Compound	Space group	Functional	States at the Fermi level [per eV per atom]
NiRhIn2	P4/mmm, No. 123	r2SCAN	0.58
Y3Sc2Rh3	Cmcm, No. 63	r2SCAN	0.65
HfTi2V	P4/mmm, No. 123	r2SCAN	1.10
La4MgGe2	Cc, No. 9	r2SCAN	0.76
NbV2Al2	C2/m, No. 12	r2SCAN	0.44
Sc12Ni6Cu	Im-3, No. 204	r2SCAN	1.01
YSc2Te	Cmcm, No. 63	r²SCAN+rVV10	0.77
Ba2Ir3	Cmce, No. 64	r2SCAN	0.53
CaLa5Ag6	Cmmm, No. 65	r2SCAN	0.78
Sc4CSb2	I4/mmm, No. 139	r2SCAN	0.70
YNb2Fe9	R-3m	r2SCAN	0.59
MgRh6In5	Cmmm	r2SCAN	0.20